Simulation summary

C15 ZrFe2 in Fd-3m, No. 227 (constrained to the NpFe2 lattice) was studied in PBEsol, where its net spin moment equals 0.9 μB/atom. Experimentally, unstrained ZrFe2 (MgCu2 type, Fd-3m) has a saturation moment per atom of 1.03 μB.
Sn2MnSe3S3 in Cm (+1% biaxial strain in the (001) plane) was studied in HSE06, where its net spin moment equals 0.3 μB/atom.
Ba2Ni3P3 in Immm was studied in PBEsol (remark: doubtful), where its net spin moment equals 0.0 μB/atom.
Within GAM, CoNi6Sb in P4/mmm, No. 123 ((110) in-plane biaxial strain of +1%) is found to have a net spin moment of 0.6 μB/atom.